Computed values

| compound | space group | case | functional | result |
|---|---|---|---|---|
| Zr4TaS10 | C2/m, No. 12 | isolated sheet, layer number N = 1 | SCAN+rVV10 | DOS within ~0.2 eV of E_F 0.289 states/eV per atom |
| KAg3ZrS4 | P-43m | - | DFT-LDA | formation enthalpy -0.85 eV/atom |